{"compound": "tetragonal AuSrP(100) surface", "space_group": "I4̄m2, tetragonal", "system": "6.4 Å slab", "method": "TASK", "work function Φ [eV]": 3.26}
{"compound": "orthorhombic K₃H₂F(100) surface", "space_group": "Immm, orthorhombic", "system": "5.8 Å slab", "method": "HSE06", "calculated E_g [eV]": 3.38}